{"formula": "fcc-Cu(111)/C/fcc-Cu(111) with an interfacial C areal density of 3 nm⁻²", "case": "lower layer first, close-packed directions parallel, aligned electrodes", "xc": "LAK + Landauer transport", "remark": "the same calculation in r2SCAN missed its lab check on sharp joins of pure metals; an idealized interface", "specific resistance [fΩ m²]": 0.311, "mean electron reflection probability [%]": 25.8, "Landauer conductance per area [×10¹⁵ S/m²]": 0.8291}
{"formula": "reaction Mo((CH3)3CN)2(N(CH3)2)2* → Mo((CH3)3CN)(N(CH3)2)2* + (CH3)3CN* on Si-terminated tetragonal MoSi2(112)", "xc": "r2SCAN+rVV10//rev-vdW-DF2", "remark": "this method puts whole depositions too far uphill", "reaction energy (each species adsorbed separately) [eV]": -1.94}